Computed values

[r2SCAN] polar orthorhombic (Pca21) ZrO2 with Y on 6.25% of the cation sites and compensating vacancies on 1.56% of the O sites, clamped to the polar phase's (111) plane at +1% biaxial strain, in its own lowest orientation, one quasi-random Zr30Y2O63 cell (remark: not checked against measurements): smallest pseudocubic lattice constant = 5.109 Å, pseudocubic lattice parameter b_pc, with a_pc ≤ b_pc ≤ c_pc = 5.145 Å, length of the longest pseudocubic cell edge = 5.314 Å
[r2SCAN] P21/c ZrO2 with 12.5% of the cations replaced by Gd and 12.5% by Nb, σ = 0, single SQS configuration, Zr24Gd4Nb4O64 (remark: not checked against measurements): smallest pseudocubic lattice constant = 5.172 Å, pseudocubic lattice parameter b_pc, with a_pc ≤ b_pc ≤ c_pc = 5.255 Å, length of the longest pseudocubic cell edge = 5.351 Å
[r2SCAN] Ca-doped m-Hf0.5Zr0.5O2 (P21/c), 3.12 cat% Ca, with 1.56% compensating O vacancies, Zr16Hf15CaO63 SQS supercell, one configuration, matched to the polar phase's (111) plane at +3% biaxial strain, own lowest-energy orientation (remark: not checked against measurements): smallest pseudocubic lattice constant = 5.003 Å, pseudocubic lattice parameter b_pc, with a_pc ≤ b_pc ≤ c_pc = 5.175 Å, length of the longest pseudocubic cell edge = 5.355 Å
[LDA] aluminum- and fluorine-doped tetragonal Hf0.5Zr0.5O2 (space group P42/nmc) with Al on 12.5% of the cation sites and F on 6.25% of the anion sites, σ = 0, single SQS configuration, Hf14Zr14Al4O60F4 (remark: not checked against measurements; the tetragonal cell is distorted, and is tetragonal only on average): smallest pseudocubic lattice constant = 4.986 Å, pseudocubic lattice parameter b_pc, with a_pc ≤ b_pc ≤ c_pc = 4.988 Å, length of the longest pseudocubic cell edge = 5.148 Å